When a surface Hf atom (bonded to 6 O, and to Br of the adsorbate; 1.9 Å below the adsorbate-free surface's top heavy atom) beside intact adsorbed HBr on hydroxylated m-HfO₂(1̄11) with terminal and bridging OH coverages of 2.3 and 2.3 nm⁻² (coverage = 0.76/nm2) is calculated with HSE06 ΔSCF on r2SCAN+rVV10 geometries (remark: its lab check passed, but had no case like this; its calibration, in a metal, may not carry over; at best metastable, as a reacted form is lower; less sure for a transition metal in a compound), the Hf 4f7/2 XPS binding energy referred to the vacuum level of the surface before adsorption and calibrated to a single measured peak is 21.53 eV.